Calculated properties

crystal; system; theory; remark; change in adsorption energy from the clean surface (positive if weaker) [eV]
MoBr4 adsorbed on Mo(110) precovered with 7.1 CH3 per nm²; 1.12 nm² cell; rev-vdW-DF2; "this method missed its lab check on clean surfaces; an adsorbed state may be short-lived; it may split as it lands"; 4.73
Ru(Me-amd)2(CO)2 adsorbed on Ru(0001) precovered with 23.9 B per nm²; 1.59 nm² cell, Me-amd: N,N'-dimethylacetamidinate; RPBE//rev-vdW-DF2; "the same calculation in rev-vdW-DF2 missed its lab check on clean surfaces; the surface itself rearranges; the search may have missed a lower arrangement of the layer; the clean surface was searched harder than the layer; it binds differently on the clean surface"; 0.18
O atom on Rh(111) precovered with 2.5 N,N′-dimethylacetamidinate (Me-amd) groups per nm²; 1.57 nm² cell, Me-amd: N,N'-dimethylacetamidinate; rev-vdW-DF2; "this method missed its lab check on clean surfaces; the clean surface's cell may differ in width"; -0.05
AlH(CH₃) adsorption on NiAl(110) terminated by both Al and Ni, bearing 3.0 preadsorbed ethylcyclopentadienyl ligands per nm²; 1.64 nm² cell; r2SCAN+rVV10//rev-vdW-DF2; "the same calculation in rev-vdW-DF2 missed its lab check on clean surfaces; an adsorbed state may be short-lived; the clean surface's cell may differ in width"; 0.31
Al(CH₃)₃/RuAl(100) (Al termination, CO precoverage 11.2 nm⁻²); 1.07 nm² cell; r2SCAN+rVV10//rev-vdW-DF2; "the same calculation in rev-vdW-DF2 missed its lab check on clean surfaces; it may split as it lands; it binds differently on the clean surface"; 1.38
SiHCl₃ adsorbate on Si-terminated Mo₃Si(110) bearing 8.9 Cl atoms nm⁻²; 1.35 nm² cell; rev-vdW-DF2; "this method missed its lab check on clean surfaces; it binds differently on the clean surface"; 0.19
MoCl₄ adsorbed on the silicon-terminated (112) face of tetragonal MoSi₂ already covered with 5.6 iodine atoms per square nanometer; 1.24 nm² cell; optB88-vdW//rev-vdW-DF2; "the same calculation in rev-vdW-DF2 missed its lab check on clean surfaces; the surface itself rearranges; the layer rearranges into a higher form than its reference, and a lower one may exist; it may split as it lands; the search may have missed a lower arrangement of the layer"; 2.11
Ir(C₂H₄)₂(acac) on Ir(211) with 7.7 CO nm⁻² preadsorbed; 1.82 nm² cell, acac: acetylacetonate; optB88-vdW//rev-vdW-DF2; "the same calculation in rev-vdW-DF2 missed its lab check on clean surfaces; it may split as it lands"; 1.95
SiH₄ adsorbed on a Ni/Si-terminated NiSi(111) slab already carrying 1.3 iPr-amd per nm²; 1.54 nm² cell, iPr-amd: N,N'-diisopropylacetamidinate; r2SCAN+rVV10//rev-vdW-DF2; "the same calculation in rev-vdW-DF2 missed its lab check on clean surfaces; an adsorbed state may be short-lived; the clean surface's cell may differ in width"; -0.04
H2 adsorbed on Al/Co-terminated CoAl(110) precovered with 14.3 Al per nm²; 0.91 nm² cell; optB88-vdW//rev-vdW-DF2; "the same calculation in rev-vdW-DF2 missed its lab check on clean surfaces; an adsorbed state may be short-lived; it may split as it lands"; -0.01
SiHCl3 adsorbed on Si-terminated MnP-type RhSi(011) (axes b < a < c) precovered with 12.6 Si per nm²; 1.58 nm² cell; RPBE//rev-vdW-DF2; "the same calculation in rev-vdW-DF2 missed its lab check on clean surfaces; the search may have missed a lower arrangement of the layer; it binds differently on the clean surface"; 0.01
SiHCl3 adsorbed on Si-terminated CoSi2(111) precovered with 0.7 iPr-dad per nm²; 1.49 nm² cell, iPr-dad: 1,4-diisopropyl-1,4-diazabutadiene; rev-vdW-DF2; "this method missed its lab check on clean surfaces; the clean surface's cell may differ in width"; -0.12